Simulation summary

formula  symmetry  system  functional  remark  maximum first-shell Fe–neighbour separation r_max [Å]  (001) out-of-plane strain [%]
TiFe2Co2Au intermetallic  Imm2, orthorhombic  +2% (001) biaxial strain  r2SCAN  doubtful  2.491  -1.822